Simulation summary

compound; case; theory; remark; result
N diffusion along the Σ7 (321)[-111] symmetric tilt grain boundary in bcc Ta; -; DFT-r2SCAN; this method missed its lab check; "nitrogen interstitial migration energy in the [-111] direction 1.36 eV; nitrogen interstitial migration energy in the [1-45] direction 2.14 eV"
in-plane diffusion of N in the Σ3 (112)/[1-10] symmetric tilt GB of BCC W; -; RPBE; the same calculation in r2SCAN missed its lab check; "nitrogen interstitial migration energy in the [1-10] direction 1.71 eV; nitrogen interstitial migration energy in the [11-1] direction 1.87 eV"
N diffusion along the coincidence interface of Ir(111) with N-terminated WC-type TaN(0001); 16:13 surface unit cells, twist angle 13.9°, in-plane strain in TaN of 2.7% and 2.7%; DFT-r2SCAN; "this method missed its lab check; an idealized interface; some host atoms leave their sites in the lowest form"; "nitrogen interstitial migration energy in the [-101] direction 1.18 eV; nitrogen interstitial migration energy in the [1-21] direction 1.18 eV"